* monoclinic hafnia in P2₁/c, tellurium dopant on an oxygen site, 3-fold Hf-coordinated O site, mean distance 2.08 Å, total magnetic moment 1 μB for q = +1 and 0 μB for q = 0: r²SCAN (remark: it has rearranged away from the named sites; one charge is never the lowest (negative U); the host also self-traps holes; such values missed their lab check) spectral width of the emission at T = 0 K (h⁺ capture, initial q = 0) 0.44 eV
* 4H-silicon carbide in P6₃mc, interstitial carbon, spin magnetic moments of 0 and 1 μB in charge states +2 and +1, respectively: DD-r²SCAN (remark: such values missed their lab check) PL FWHM (0 K, electron capture, initial charge +2) 0.42 eV
* Si (silicon), substitutional iron, spin magnetic moments of 4 and 5 μB in charge states 0 and -1, respectively: HISS (remark: the spin is unsure; such values missed their lab check) PL FWHM (0 K, electron capture, initial charge 0) 0.11 eV, spectral width of the emission at T = 0 K (h⁺ capture, initial q = -1) 0.11 eV
* beta-silicon nitride in P6₃/m, mercury dopant on a silicon site, spin magnetic moments of 1 and 0 μB in charge states -1 and -2, respectively: r²SCAN (remark: such values missed their lab check) PL FWHM (0 K, electron capture, initial charge -1) 0.51 eV, spectral width of the emission at T = 0 K (h⁺ capture, initial q = -2) 0.46 eV
* α-quartz SiO2 in P3221, Re on Si's site, net spin 1 μB at charge 0 and 2 μB at charge -1, in a metastable form at charge -1: HISS (remark: such values missed their lab check) PL FWHM (0 K, electron capture, initial charge 0) 0.66 eV, spectral width of the emission at T = 0 K (h⁺ capture, initial q = -1) 0.63 eV
* ZnO (zinc(II) oxide), nitrogen dopant on an oxygen site, spin magnetic moments of 2 and 1 μB in charge states +1 and 0, respectively: DD-r²SCAN (remark: one charge is never the lowest (negative U); such values missed their lab check) PL FWHM (0 K, electron capture, initial charge +1) 0.46 eV